{"compound": "low-density amorphous SiO2 network", "system": "reaction Si-O + H2 → Si-H + H-O of one molecule with one Si-O bond, representative scissile bond of 1.62 Å, attacked Si center 4-fold coordinated by O, departing O 2-fold by Si with a bond angle of 129°", "method": "r2SCAN+rVV10", "remark": "this method missed its lab check on reaction energies; the glass is a bond-switching model", "Gibbs energy of reaction ΔrG (25 °C, all partial pressures 1 bar) [eV]": 2.16, "Gibbs energy of reaction ΔrG (400 °C, all partial pressures 1 bar) [eV]": 2.62, "Gibbs energy of reaction ΔrG (900 °C, all partial pressures 1 bar) [eV]": 3.22}
{"compound": "amorphous In2O3 (a-In2O3)", "system": "O atom (bonded to 3 In; 1.67 Å from the defect) at interstitial H (charge -1; as a hydroxyl; nearest metals In at 2.5 Å, In at 2.6 Å, In at 2.7 Å, In at 2.8 Å and In at 2.9 Å)", "method": "LAK on r2SCAN geometries", "remark": "such values missed their lab check; a learned potential made the glass; it may ionize in a larger cell; metals trap two of the electrons, and in HSE06 such forms are almost never as stable as charge +1; includes a lasting rearrangement of the glass", "C_Q(¹⁷O) [MHz]": 3.21}
{"compound": "zinc-blende gallium arsenide", "space_group": "F-43m", "system": "W-on-Ga substitution, total spin moment of 2 μB in the +1 charge state and 1 μB in the 0 charge state", "method": "r2SCAN meta-GGA", "remark": "the spin is unsure; such values missed their lab check", "ΔE_rel at q = +1, initial geometry q = 0 [eV]": 0.06, "mean number of phonons emitted (Huang–Rhys factor) on relaxing in charge state +1 from the charge 0 geometry": 3.0, "1D effective phonon energy ħΩ, charge +1, +1/0 CCD [meV]": 19, "ΔE_rel at q = 0, initial geometry q = +1 [eV]": 0.07, "mean number of phonons emitted (Huang–Rhys factor) on relaxing in charge state 0 from the charge +1 geometry": 3.0, "1D effective phonon energy ħΩ, charge 0, +1/0 CCD [meV]": 20}
{"compound": "reaction Ni(CH2CHCH2)(Cp)* → Ni(CH2CHCH2)* + (Cp)* on Si-terminated NiSi2(111) precovered with 15.6 Ni per nm²", "system": "simulation cell of 1.15 nm² in the surface plane", "method": "rev-vdW-DF2", "remark": "close to its periodic image, so may depend on the cell's size", "length of the breaking Ni-C bond in the transition state [angstrom]": 2.69, "modulus of the imaginary harmonic frequency of the transition structure on a rigid slab [1/cm]": 85, "net Bader charge of the adsorbate at the transition state [e]": -0.42, "ΔE_ZPE‡ for the forward reaction [eV]": 0.04}
{"compound": "monoclinic HfO2(001) film with Ti3AlC(001) top and bottom electrodes", "system": "Hf atom (bonded to 7 O at 2.02 to 2.32 Å; bonded to the added O; 3.0 Å into the monoclinic HfO2(001) from the electrode's outer plane) at interstitial O (1.9 Å into the monoclinic HfO2(001) from the electrode's outer plane) in a stack", "method": "LAK ΔSCF on r2SCAN geometries", "remark": "atoms' shifts narrowly missed their lab check; one small model of the interface; the stack's own moments are left out; a final state screened by an electron from the metal, up to 1 eV under the poorly screened one; the oxide's binding energies are probably too high", "Hf 4f binding-energy shift from gaseous HfF4 (Fermi-level reference for the solid, vacuum-level reference for the gas) [eV]": -8.05}
{"compound": "reaction Zr(N(CH3)2)2* + H* → Zr(N(CH3)2)* + HN(CH3)2* on Al-terminated D023-ZrAl3(110)", "method": "harmonic transition-state theory on rev-vdW-DF2", "remark": "this method missed its lab check on barriers; the saddle is only one stage's, and another may be higher; DFT didn't follow the whole path", "base-10 logarithm of the per-site forward rate constant in s⁻¹ at 200 °C and unit coverages": -2.6, "base-10 logarithm of the per-site forward rate constant in s⁻¹ at 300 °C and unit coverages": 0.3, "base-10 logarithm of the per-site forward rate constant in s⁻¹ at 400 °C and unit coverages": 2.4, "log10(k_rev/s⁻¹) at 300 °C, per site at unit coverages": 6.6}
{"compound": "Si3Ge (P-4m2) with In on 3.12% of the Ge sites (3.8×10²⁰ cm⁻³)", "system": "ordered alloy, periodic array of neutral dopants, at the undoped r2SCAN lattice, no spin-orbit coupling", "method": "TASK on r2SCAN geometries", "remark": "not checked against measurements", "doping-induced valence band edge shift (aligned at the host cores) [eV]": 0.134, "unfolded spectral weight of the valence band maximum [%]": 85, "percentage contribution of indium to the valence band maximum (VBM) [%]": 5.9, "energy shift of the bottom of the conduction band on doping, with the cores of the host atoms lined up [eV]": 0.026, "spectral weight retained by the conduction band edge [%]": 99, "indium character of the conduction band edge [%]": 0.8}
{"compound": "gaseous NbCl5(SMe2)", "system": "name: pentachloro(dimethyl sulfide)niobium", "method": "ωB97M-V//ωB97X-D3(BJ)", "remark": "not checked against measurements; DFT may falsely share the charge between the ion's pieces", "adiabatic ionization energy (cation is a weakly bound complex of fragments) [eV]": 8.83}